crystal	case	method	remark	energy to split into adsorbed clusters of 2 and 2 atoms [eV]
a 4-atom Ir cluster on monolayer WS2	lowest form found, unreacted with the surface	r2SCAN+rVV10	this method missed its lab check; rests on an intact structure that is metastable against reacting with the surface	3.90
Co 4-atom cluster supported on TiN(111) with a complete NH layer occupying the next layer of N sites	lowest-energy structure found, unreacted with the surface	r2SCAN+rVV10	this method missed its lab check; rests on an intact structure that is metastable against reacting with the surface; an idealized termination	0.51
Ru 4-mer on Si(111) with a complete CH3 termination of one CH3 on every top Si atom	lowest-energy structure found, unreacted with the surface	HSE06+D3(BJ)//r2SCAN+rVV10	the same calculation in r2SCAN+rVV10 missed its lab check; a much lower form may have been missed; rests on an intact structure that is metastable against reacting with the surface	3.84
adsorbed titanium cluster of 4 atoms on clean AlN(10-10)	lowest-energy structure found, unreacted with the surface	r2SCAN+rVV10	this method missed its lab check; a much lower form may have been missed; the flat form isn't level	2.07
cluster of 4 Ru atoms on a WSe2 monolayer	lowest-energy structure found, unreacted with the surface	GGA-PBEsol	the same calculation in r2SCAN+rVV10 missed its lab check; rests on an intact structure that is metastable against reacting with the surface	4.59
cluster of 4 Rh atoms on a MoSe2 monolayer	lowest-energy structure found, unreacted with the surface	HSE06+D3(BJ)//r2SCAN+rVV10	the same calculation in r2SCAN+rVV10 missed its lab check; rests on an intact structure that is metastable against reacting with the surface	1.47
Co_n cluster (n = 4) adsorbed on a 1T-phase HfS2 monolayer	lowest-energy structure found, unreacted with the surface	HSE06+D3(BJ)//r2SCAN+rVV10	the same calculation in r2SCAN+rVV10 missed its lab check; rests on an intact structure that is metastable against reacting with the surface; the program warned about an electronic state	0.23
a 4-atom Mo cluster on monolayer MoTe2	lowest form found, unreacted with the surface	r2SCAN+rVV10	this method missed its lab check; rests on an intact structure that is metastable against reacting with the surface	3.02
4-atom Cu cluster on bare bixbyite In2O3(111)	lowest-energy structure found, unreacted with the surface	r2SCAN+rVV10	this method missed its lab check; rests on an intact structure that is metastable against reacting with the surface	1.18
Ni_4 adsorbed on F-covered α-cristobalite SiO2(101) (4.9 F/nm²)	lowest-energy structure found, unreacted with the surface	rev-vdW-DF2	the same calculation in r2SCAN+rVV10 missed its lab check; rests on an intact structure that is metastable against reacting with the surface	3.55